First-principles data

compound, symmetry, theory, formation energy [eV per atom], experimental value
Cu3Au-type HfPt3, -, r²SCAN, -1.15, "HfPt3 (P63/mmc): formation enthalpy -513 kJ/mol, or -1.33 eV/atom (298 K)"
As3S6Sc, P21, r2SCAN+rVV10, -0.60, -
ZnRuF7, Cmmm, r2SCAN+rVV10, -1.88, -
strontium gallium silicide Sr2Ga3Si4, Cmc21, r²SCAN, -0.30, -
Mo3B, P-31m, r²SCAN, 0.06, -
intermetallic AuZn2Bi, P4/mmm, r2SCAN+rVV10, -0.10, -
Nb5Mn4Pd, C2, r²SCAN, -0.08, -
hafnium tantalum carbide Hf2TaC, P4/nmm, r²SCAN, -0.54, -
hafnium molybdenum nitride Hf3MoN6, P1, r²SCAN, -1.40, -
Sc2Sn2O5, P-1, r2SCAN+rVV10, -2.66, -
Ca3Zn2O5, P3m1, r²SCAN, -2.55, -
spinel zirconium(IV) nitride, -, r²SCAN, -1.76, -
Ag2ZnI4, I-4, r²SCAN, -0.48, -
BaIn2, Imma, r²SCAN, -0.66, -
intermetallic La3V4Fe3, P-3m1, r²SCAN, 0.06, -
P2PtSY2, P-1, r2SCAN+rVV10, -1.64, -
intermetallic NbCu4, I-4, r²SCAN, 0.09, -
zinc molybdenum nitride Zn3Mo2N4, P3m1, r²SCAN, -0.37, -
praseodymium yttrium hydride PrY2H6, Immm, r2SCANh, -0.78, -
AsB2Ta4V, I4/mcm, r²SCAN, -0.76, -
FO3SrV, Pnma, r²SCAN, -3.18, -
nickel tungsten oxide Ni2WO6, P-1, r2SCAN+U, -1.46, -
lithium palladium telluride Li15PdTe8, P42/mcm, r²SCAN, -1.08, -
nickel zinc arsenide Ni2ZnAs2, P-6m2, r2SCAN+rVV10, -0.23, -